the half-Heusler YNiSb (110)/tetragonal CuGaSe2 (110) interface was studied in r2SCAN+rVV10, where its work of separation per unit area equals 1.32 J m⁻², its shortest interatomic distance across the interface equals 2.27 Å and its dipole-induced potential shift at the interface equals -1.21 eV.